When PdSi (Pnma) (0.2 at.% excess Pd) is calculated with RPBE + dilute-defect thermodynamics (remark: the same calculation in r2SCAN missed its lab check on diffusion in compounds), the effective activation energy at 300 °C of diffusion by the Si vacancy, formation plus migration (along c) is 1.02 eV, the effective activation energy at 300 °C of diffusion by the Pd interstitial, formation plus migration (along c) is 2.57 eV and the effective activation energy at 300 °C of diffusion by the Si interstitial, formation plus migration (along c) is 3.68 eV.